ordered Hf0.5Zr0.5N [P-6m2], (11-20) facet, 6.3 Å thick
functional: GGA-PBEsol
remark: doubtful: it includes the strain energy of another functional's geometry
E_surf: 2.71 J/m2

ordered Hf0.5Zr0.5O2 [Pmmn], (100) facet, 3.6 Å thick
functional: r2SCAN+D3(BJ)
E_surf: 1.26 J/m2

Pt2Pd3 [Immm], (001) facet, 13.9 Å thick
functional: SevenNet-l3i5 (machine-learned potential)
E_surf: 1.28 J/m2

L12 La3In, (111) facet, 8.8 Å thick
functional: r²SCAN
E_surf: 0.79 J/m2